Calculated properties

1. TiO2 (P63/mmc): r²SCANh computed electronic band gap 4.63 eV; vs lab value: TiO2 (phase not stated): band gap 3.0 eV (298 K)
2. TiSSe (I212121): HSE06 computed electronic band gap 1.68 eV
3. TlV5 (Cmmm): HISS+SOC computed electronic band gap 0.00 eV
4. W2Ti (P63/mmc): HSE06 computed electronic band gap 0.00 eV
5. HfSSe, two-dimensional structure: GLLB-SC computed electronic band gap 1.80 eV
6. Ba3C (Cmme): r²SCAN+SOC computed electronic band gap 0.00 eV
7. GeBr4 (I-42m), at 6 GPa: r²SCAN+D3(BJ) computed electronic band gap 2.55 eV
8. Ba3ZnP2O (P4/mmm), at 4.5 GPa: GW (G0W0@r²SCAN) computed electronic band gap 1.08 eV
9. t-ZrO2, [001]–[110] shear strain: +0.75%: HSE06 computed electronic band gap 5.74 eV; vs lab value: unstrained ZrO2 (tetragonal, P42/nmc): band gap 5.8 eV
10. chalcopyrite CdSiAs2, +2% strain along the [001] axis, no transverse cell relaxation: PBEsol computed electronic band gap 0.50 eV; vs lab value: unstrained CdSiAs2 (chalcopyrite, I-42d): band gap 1.55 eV (298 K, direct)
11. GaBAs2 (Aem2): r²SCAN+rVV10 computed electronic band gap 0.15 eV
12. Na2TeCl4Br2 (I4/mmm): OFR2 computed electronic band gap 2.05 eV